DFT results

Task: estimate the HSE06 result for interstitial H next to interstitial H in monoclinic ZrO2 (P21/c) (charge +1, spin 1/2, about C1 symmetry, nucleus: Zr with 7 O at 2.04 to 2.32 Å, 4.0 Å from the atom with the most spin) (remark: not checked against measurements; this charge is never the stable one).
Answer: e²qQ/h (⁹¹Zr) -28.2 MHz and asymmetry parameter η 0.56

Q: What does r2SCAN on HSE06 geometries give for a vacancy of O next to a vacancy of Zr in HfZrO4 (Pc) (polar orthorhombic phase, Hf and Zr in alternate (001) planes, charge -1, spin 1/2, on the O site with 1 Hf and 2 Zr at a mean 2.11 Å, about C1 symmetry, nucleus: Zr with 7 O at 2.07 to 2.27 Å, 3.79 Å from the atom with the most spin) (remark: this charge is never the stable one)?
A: The e²qQ/h (⁹¹Zr) is 16.3 MHz and the ∫(ρ↑ − ρ↓) dV over the atom's Voronoi cell is 0.004 electrons.